orthorhombic ordered AlP0.5As0.5(100) slab in Pmn21, thickness t = 5.9 Å by DFT-PBEsol => valence band maximum below the vacuum level 5.62 eV
rhombohedral GaAl3BAs5(11-20) slab in R3m, thickness t = 7.8 Å by r2SCAN+D4 => valence band maximum below the vacuum level 5.39 eV
trigonal GaB2P2Sb(11-20) slab in P3m1, thickness t = 9.0 Å by HSEsol => valence band maximum below the vacuum level 5.21 eV
orthorhombic perovskite ScAlO3(100) slab, thickness t = 10.4 Å by HISS => valence band maximum below the vacuum level 8.14 eV
rhombohedral Sr2FeAuO6(11-20) slab in R-3, thickness t = 5.6 Å by DFT-r2SCAN (remark: not the ground state) => valence band maximum below the vacuum level 5.37 eV
monoclinic Pb2HgS3(100) slab in C2/m, thickness t = 18.0 Å by DFT-PBEsol => valence band maximum below the vacuum level 4.41 eV
rhombohedral Zn5S2SeTe2(11-20) slab in R3m, thickness t = 4.0 Å by DFT-HSE06 => valence band maximum below the vacuum level 6.32 eV
La3CuO6, (110) film, about 10 Å thick (on the ordered crystal's own axes), with Se for the outermost O by OFR2 => valence band maximum below the vacuum level 5.50 eV
monoclinic ZrTiTe3(010) slab in P21/m, thickness t = 7.6 Å by DFT-r2SCAN => valence band maximum below the vacuum level 4.72 eV
rhombohedral CdSnO3(11-20) slab in R3c, thickness t = 11.1 Å by PBEsol+D3 => valence band maximum below the vacuum level 6.37 eV
tetragonal LiAlTe2(110) slab in I-42d, thickness t = 20.2 Å by HISS => valence band maximum below the vacuum level 6.51 eV
AlGeTe3, neutral Te vacancy in a sheet, 40-atom cell by DFT-r2SCAN (remark: doubtful) => valence band maximum below the vacuum level 5.55 eV
tetragonal RbKMgH4(100) slab in I4mm, thickness t = 6.1 Å by DFT-HSE06 => valence band maximum below the vacuum level 3.98 eV
monoclinic Cd2ZnS2Te(010) slab in Cm, thickness t = 6.2 Å by r2SCAN+SOC => valence band maximum below the vacuum level 5.80 eV
trigonal ZrP2O6F2 in P-3m1, 2D sheet, thickness 1 layer by r2SCAN-L => valence band maximum below the vacuum level 7.93 eV
tetragonal CaAl2Te4(100) slab in I422, thickness t = 12.0 Å by DFT-PBEsol => valence band maximum below the vacuum level 5.56 eV